Simulation summary

Compound & Symmetry & Method & Softest optical mode frequency at q = 0 (negative if unstable) [cm⁻¹] \\
\hline
Ba$_3$Ca$_4$O$_7$ (barium calcium oxide) & Immm & GGA-PBEsol & -140.6 \\